Calculated properties

GaAl3N4 (Cm) was studied in DFT-LDA (remark: doubtful: it includes the strain energy of another functional's geometry), where its relative energy taking the Pm atomic ordering with 33% unlike-species pairs as zero equals 0.398 meV atom⁻¹.
Within r²SCAN, Hg$_{3}$Cd$_{5}$Te$_{8}$ (Pm, #6) (Pm order with 46% unlike pairs) is found to have a relative energy taking the Pm atomic ordering with 33% unlike-species pairs as zero of 0.594 meV atom⁻¹.
Within TPSS, Al$_{3}$Sc$_{5}$N$_{8}$ (P2/m, #10) (remark: doubtful: it includes the strain energy of another functional's geometry) is found to have a relative energy taking the Pm atomic ordering with 33% unlike-species pairs as zero of 6.444 meV atom⁻¹.
Within DFT-LDA, Ge4SSeTe2 (#6) (Pm ordering, 17% unlike pairs) (remark: doubtful: it includes the strain energy of another functional's geometry) is found to have a relative energy taking the Pm atomic ordering with 33% unlike-species pairs as zero of 1.477 meV atom⁻¹.